{"formula": "gas-phase ion-pair formation e⁻ + Sc(NMe2)2(OH) → Sc(NMe2)(OH)⁺ + NMe2⁻ + e⁻", "xc": "ωB97M-V//ωB97X-D3(BJ)", "remark": "not checked against measurements", "thermodynamic threshold (T = 0 K) [eV]": 8.78}
{"formula": "reaction TaI5* → TaI4* + I* on Si-terminated TaSi2(10-12) precovered with 3.9 N(CH3)2 per nm²", "case": "1.53 nm² surface supercell", "xc": "harmonic transition-state theory on rev-vdW-DF2", "remark": "this method missed its lab check on clean surfaces' barriers; the surface itself rearranges; may be too fast, as any rise to the separated fragments isn't counted", "log10 of the reactive sticking probability at 300 °C, assuming no blocking by the layer": -2.1}
{"formula": "gaseous SiEt(NMe2)3", "case": "name: tris(dimethylamino)(ethyl)silane", "xc": "binary-encounter-Bethe (BEB) theory on G0W0 levels//ωB97X-D3(BJ)", "remark": "not checked against measurements", "total ionization cross section at an incident electron energy of 8 eV [Å²]": 0.0173, "total ionization cross section at an incident electron energy of 10 eV [Å²]": 0.848, "total ionization cross section at an incident electron energy of 12 eV [Å²]": 1.99, "total ionization cross section at an incident electron energy of 15 eV [Å²]": 5.32, "total ionization cross section at an incident electron energy of 20 eV [Å²]": 13.3, "total ionization cross section at an incident electron energy of 30 eV [Å²]": 24.8}
{"formula": "pristine Ni(111) surface", "case": "reaction MoCl5 → MoCl4* + Cl* (dissociative adsorption), surface cell area 0.83 nm²", "xc": "r2SCAN+rVV10", "remark": "not checked against measurements", "E_ads before reaction (negative = bound) [eV]": -4.82, "E_rxn (product vs. separated reactants) [eV]": -4.93, "energy of reaction from isolated reactants to product, at the best site identified [eV]": -5.46}
{"formula": "amorphous In-Ga-Zn oxide (In:Ga:Zn = 2:1:2)", "case": "O atom (bonded to 2 In and 1 Ga; 2.98 Å from the defect) at an O vacancy holding one H (charge +1; as H on metal; the missing O was bonded to 3 In and 1 Zn; nearest metals In at 1.8 Å, Zn at 2.0 Å, In at 2.2 Å, Ga at 3.5 Å and Zn at 3.7 Å)", "xc": "LAK on r2SCAN geometries", "remark": "such values missed their lab check; a learned potential made the glass; includes a lasting rearrangement of the glass", "C_Q (e²qQ/h) of ¹⁷O [MHz]": 4.50}
{"formula": "bare W(110)", "case": "ordered monolayer of C6H6O (R-OH → RO* + ½ H2, R = phenyl), 3.54 molecules per nm², 1 per cell", "xc": "r2SCAN+rVV10 on rev-vdW-DF2 geometries", "remark": "not checked against measurements", "reaction energy per molecule relative to the uncoated surface and gas-phase molecules (negative = favorable) [eV]": -2.01, "work function of the bare surface [eV]": 5.01}
{"formula": "cyclo[C(CH3)(O)CHCCHCH]* on Rh(100)", "xc": "RPBE//rev-vdW-DF2", "remark": "the same calculation in rev-vdW-DF2 missed its lab check", "ΔE_form with CH4, H2O and H2 gases as the energy reference [eV]": 8.14}
{"formula": "otherwise clean GaAs(001)–c(4 × 4)-α", "case": "reaction AsH3(g) + Cl* → AsH2* + HCl(g) (exchange with a surface group; the molecule's H atom bonds to the surface group's Cl atom, and the rest of the molecule stays on the surface) at a surface Ga atom, H adsorbed on an adjacent As atom, dimer at the centre of its block, A = 1.28 nm²", "xc": "transition-state theory on r2SCAN+rVV10", "remark": "not checked against measurements; a lower path may exist; the barrier may be largely the molecule's release from another site", "decadic logarithm of the rate per available site in 1/s, from the gas phase over the barrier, at 1 Torr and 400 °C": -3.4, "decadic logarithm of the rate per available site in 1/s, from the gas phase over the barrier, at 1 Torr and 550 °C": -2.1, "decadic logarithm of the rate per available site in 1/s, from the gas phase over the barrier, at 1 Torr and 700 °C": -1.2, "common logarithm of the rate constant in s⁻¹ for the adsorbed reactant to cross the barrier at 400 °C": 2.2, "common logarithm of the rate constant in s⁻¹ for the adsorbed reactant to cross the barrier at 550 °C": 4.2, "common logarithm of the rate constant in s⁻¹ for the adsorbed reactant to cross the barrier at 700 °C": 5.6}
{"formula": "gaseous Ge(Me-amd)2", "case": "name: bis(N,N'-dimethylacetamidinato)germanium", "xc": "binary-encounter-Bethe (BEB) theory on Hartree-Fock orbitals with an ωB97M-V threshold", "remark": "not checked against measurements", "total ionization cross section at an incident electron energy of 50 eV [Å²]": 30.2, "total ionization cross section at an incident electron energy of 70 eV [Å²]": 32.1, "total ionization cross section at an incident electron energy of 100 eV [Å²]": 31.2, "total ionization cross section at an incident electron energy of 200 eV [Å²]": 24.8, "total ionization cross section at an incident electron energy of 500 eV [Å²]": 14.5, "total ionization cross section at an incident electron energy of 1000 eV [Å²]": 8.80}
{"formula": "interstitial hydrogen in amorphous tin zinc oxide (Sn:Zn = 1:1)", "case": "155-atom cell, configuration 2, Fermi energy at the conduction band edge, ½H2 reference", "xc": "r²SCAN", "remark": "a learned potential made the glass; the activation energy is too high, to judge by measurements on In-Ga-Zn oxides", "E_f + Em (lowest formation energy, long-range migration barrier), q = +1 [eV]": -0.27}
{"formula": "SiH3 adsorbed on Mo(321) with an I precoverage of 6.3 nm⁻²", "case": "1.11 nm² surface supercell", "xc": "rev-vdW-DF2", "remark": "this method missed its lab check on clean surfaces", "formation energy ΔEf with respect to gaseous SiH4 and H2 [eV]": -1.62, "coverage-induced change in adsorption energy from the clean surface (positive if weaker) [eV]": 0.82}
{"formula": "SiHCl3 adsorbed on Si-terminated IrSi(011) (axes b < a < c) precovered with 2.5 CH2CHCH2 per nm²", "case": "1.57 nm² surface supercell", "xc": "r2SCAN+rVV10//rev-vdW-DF2", "remark": "the same calculation in rev-vdW-DF2 missed its lab check on clean surfaces", "energy of adsorption (negative = exothermic) [eV]": -0.42, "coverage-induced change in adsorption energy from the clean surface (positive if weaker) [eV]": 0.13}
{"formula": "transition state for the gas-phase protolysis reaction Ta(CH3O)2(OH)3 + H2O → Ta(CH3O)(OH)4 + CH3OH", "case": "via the spin-singlet route", "xc": "ωB97X-D3(BJ)", "length of the forming H–O bond [Å]": 1.21, "MBO of the forming H–O bond": 0.47}
{"formula": "nickel monoaluminide", "sg": "Pm-3m", "case": "vacancy-mediated osmium diffusion, substitutional on the Ni site, paired with V_Ni", "xc": "optB86b-vdW on r2SCAN geometries", "remark": "not checked against measurements; activation energies built on it missed their lab check", "migration barrier in all three dimensions [eV]": 3.65, "highest saddle-point energy for solute jumps, relative to the most stable solute–vacancy pair [eV]": 3.65}
{"formula": "amorphous HfO2 with a surface OH density of 6.7 nm⁻²", "case": "reaction O-H* + AlMe2Cl → O-AlMeCl* + CH4 (first ligand exchange), 1.19 nm² surface cell", "xc": "r2SCAN+rVV10", "remark": "this method missed its lab check on barriers; one patch of a glass that a learned potential made; other bonds change too", "energy barrier relative to the adsorbed reactants [eV]": 0.70, "energy of the transition state with respect to the infinitely separated reactants [eV]": -1.55, "reverse activation energy relative to the adsorbed products [eV]": 2.00}
{"formula": "interstitial Co in amorphous Zr2Al2O7", "case": "total charge +3, EF halfway between the band edges, sample mean over cells with the metal at each cell's lowest-energy site", "xc": "HSE06 on r2SCAN geometries", "remark": "not checked against measurements; a learned potential made the glass", "dissolution energy with respect to a free Co atom [eV]": -2.23}
{"formula": "amorphous In-Ga-Zn-O (In:Ga:Zn = 1:3:6)", "case": "Ga atom (neighbours O at 1.86, 1.90, 1.91 and 2.17 Å; nearest metal Zn at 2.82 Å; 1.83 Å from the defect) at an O vacancy with one H 2.4 Å away (charge 0; as H on metal; the missing O was bonded to 1 Ga and 2 Zn; the metals nearest to the vacant site are Zn at 1.6 Å, Ga at 1.8 Å, Ga at 2.7 Å, Zn at 2.9 Å and Zn at 3.4 Å)", "xc": "HSE06 on r2SCAN geometries", "remark": "a learned potential made the glass; this form is never the stable one in HSE06", "s-orbital spin population in the atom's PAW sphere [electrons]": 0.058, "p-projected spin density integrated over the atomic PAW sphere [electrons]": 0.057, "d-orbital spin population in the atom's PAW sphere [electrons]": 0.011}
{"formula": "Ru(0001) with 4.0 F per nm² on its terrace", "case": "etch step *RuO2 + *F → RuO2F(g) (the Ru is an adatom, and takes F from the terrace), 1.01 nm² cell", "xc": "rev-vdW-DF2//r2SCAN+rVV10", "remark": "not checked against measurements; a lower path may exist; a structure isn't fully relaxed; the products lie above the transition state; the saddle covers only part of the step", "activation energy [eV]": 0.28}
{"formula": "boron arsenide", "sg": "F-43m", "case": "sheared along [001] on (110), cell otherwise free to relax", "xc": "HSE06 on r2SCAN geometries", "remark": "the same calculation in r2SCAN missed its lab check", "theoretical shear strength estimated at the r2SCAN peak-stress strain [GPa]": 32.6}
{"formula": "HZO", "sg": "Pc", "case": "La_Zr-F_O pair, polar orthorhombic phase, Hf and Zr in alternate (001) planes, charge -1, spin 1/2, on the O site with 1 Hf and 2 Zr at a mean 2.11 Å, about C1 symmetry, nucleus: Zr with 7 O at 2.07 to 2.22 Å, 3.3 Å from the atom with the most spin", "xc": "r2SCAN on HSE06 geometries", "remark": "hardly checked against measurements for such a metal; this charge is never the stable one; much of the isotropic part may be the PAW potential's error; the isotropic part is numerically unsure by about 3 MHz; the orbital term is left out, and may be large; the isotropic part lacks core polarization; in a test radical the isotropic part was over 25% off the all-electron value", "isotropic ⁹¹Zr HFCC [MHz]": 21.3}
{"formula": "Mo(N(CH3)2)4 adsorbed on Si-terminated tetragonal MoSi2(112) precovered with 19.4 Mo per nm²", "case": "1.65 nm² surface supercell", "xc": "RPBE//rev-vdW-DF2", "remark": "the same calculation in rev-vdW-DF2 missed its lab check on clean surfaces", "energy of adsorption (negative = exothermic) [eV]": -2.03}
{"formula": "a Ga vacancy near the interface of pseudomorphic Al0.25Ga0.75N on GaN(0001)", "case": "1.0 Å into the GaN from interface 1, the Ga face, (0001), of GaN against Al0.25Ga0.75N, at a site bonded to 4 N", "xc": "HSE06", "remark": "one site in one model; the defect moves or rebonds away from this site; a broken-symmetry spin state; this method missed its lab check", "U_eff = E(q+1) + E(q−1) − 2E(q) at q = +2 [eV]": -0.06, "U_eff = E(q+1) + E(q−1) − 2E(q) at q = +1 [eV]": -0.17}
{"formula": "initially bare monoclinic WO3(001), after replacing 0.9 O per nm² by S", "case": "1.08 nm² cell", "xc": "r2SCAN+rVV10", "broken backbonds per supercell": 0}
{"formula": "a Ga dangling bond (backed by two As and one O) with added SH near the interface of Al2O3 on Ga-terminated GaAs(001)", "case": "0.7 Å into the GaAs from interface 1, the upper cation-terminated (001) face of GaAs against Al2O3", "xc": "HSE06", "remark": "one site in one model; shallow levels aren't counted; a lower structure may be missing; the passivant also bonds to other atoms", "stable charge state for EF from EV to EC in GaAs [e]": 0.00}
{"formula": "antipolar orthorhombic (Pbca) ZrO2 doped with 6.25 cat.% La, charge-compensated by oxygen vacancies on 1.56% of the O sites", "case": "-2% biaxial strain relative to the polar phase's (001) plane, lowest-energy orientation for this phase, one Zr30La2O63 SQS cell", "xc": "PBEsol", "remark": "not checked against measurements", "shortest cell edge in the pseudocubic setting [Å]": 4.975, "intermediate pseudocubic lattice parameter [Å]": 5.179, "longest pseudocubic axis [Å]": 5.286}
{"formula": "gaseous Hf(OMe)4(OMe2)", "case": "name: (dimethyl ether)tetramethoxohafnium", "xc": "G0W0@ωB97X-D3(BJ)//ωB97X-D3(BJ)", "remark": "not checked against measurements", "ionisation energy of occupied level 19, counted from the highest, degenerate levels grouped [eV]": 29.4, "ionisation energy of occupied level 20, counted from the highest, degenerate levels grouped [eV]": 32.6}
{"formula": "germanium", "case": "V_Ge-Bi_Ge pair, at the measured lattice, charge -2, spin 1/2, about Cs symmetry, nucleus: Ge with 4 Ge at 2.46 to 2.52 Å, 2.52 Å from the atom with the most spin, mean of 2 alike", "xc": "HSE06", "remark": "probably depends on the cell's size; sensitive to the k-mesh; the isotropic part lacks core polarization", "isotropic component of the germanium-73 hyperfine tensor [MHz]": -17.0, "anisotropic ⁷³Ge hyperfine coupling constant b (A∥ = a + 2b) [MHz]": -3.07}
{"formula": "ferroelectric orthorhombic (Pca2_1) ZrO2 with 3.12% uncompensated oxygen vacancies (per O site)", "case": "Zr32O62 supercell of a (111) film at 0% biaxial strain, uniform switching path through Pbcm with oxygen crossing the cation planes", "xc": "r2SCAN+rVV10", "remark": "this method missed its lab check; real films switch at far lower fields", "intrinsic coercive field for forward switching, from the steepest slope of the energy path [MV/cm]": 12.8, "backward intrinsic coercive field (maximum-slope estimate from the switching path) [MV/cm]": 12.7}
{"formula": "4H-silicon carbide", "case": "Cl_C-As_Si pair, at h-C and h-Si lattice sites, total magnetization 1 μB for q = +1 and 0 μB for q = 0", "xc": "DD-r2SCAN", "remark": "depends on the cell's size; such values missed their lab check", "spectral width of the emission at T = 0 K (h⁺ capture, initial q = 0) [eV]": 0.49}
{"formula": "amorphous In-Ga-Zn oxide (In:Ga:Zn = 5:1:3)", "case": "O atom (bonded to 1 In and 3 Zn; to 2 In and 2 Zn without the defect; 2.72 Å from the defect) at interstitial H (charge -1; as H on metal; nearest metals In at 1.8 Å, In at 1.9 Å, Zn at 2.8 Å, Ga at 2.9 Å and Zn at 3.2 Å)", "xc": "HSE06 on r2SCAN geometries", "remark": "such values missed their lab check; a learned potential made the glass; usually not the lowest form at this charge", "C_Q (e²qQ/h) of ¹⁷O [MHz]": 2.34}
{"formula": "SiHCl3 adsorbed on a silicon-terminated Mo3Si(110) slab precovered with 17.7 molybdenum atoms per nm²", "case": "1.35 nm² surface supercell", "xc": "r2SCAN+rVV10//rev-vdW-DF2", "remark": "the same calculation in rev-vdW-DF2 missed its lab check on clean surfaces; an adsorbed state may be short-lived; it may split as it lands", "energy of adsorption (negative = exothermic) [eV]": -1.39, "coverage-induced change in adsorption energy from the clean surface (positive if weaker) [eV]": -0.87}
{"formula": "amorphous In-Ga-Zn-O (In:Ga:Zn = 4:2:3)", "case": "O atom (of those within 4 Å) whose 1s level changes most at an O vacancy (charge 0)", "xc": "LAK with a full core hole on r2SCAN geometries", "remark": "such values missed their lab check; a learned potential made the glass; some sites may ionize in a larger cell; some sites include a lasting rearrangement of the glass", "center of gravity of the O K-edge absorption between 528 and 548 eV, averaged over the 4 sites with 3 In and 1 Zn nearest neighbors (1 eV broadening, calibrated against the experimental ZnO peak) [eV]": 538.19, "mean O K-edge centroid energy for O bonded to 1 In, 1 Ga and 1 Zn (4 sites, 528–548 eV window, 1 eV broadening, calibrated against the experimental ZnO peak) [eV]": 538.76, "avg. O K-edge XAS ΔE_onset (23 sites, ref. same atom without defect) [eV]": -0.28, "lowest value over 23 sites of the oxygen K-edge X-ray absorption onset shift, referenced to the same atom without the defect [eV]": -1.00, "maximum signed shift among 23 sites of the O K-edge NEXAFS onset from that of the same atom in the defect-free cell [eV]": 0.17, "O K-edge onset shift std. dev. (1σ, 23 sites) [eV]": 0.26}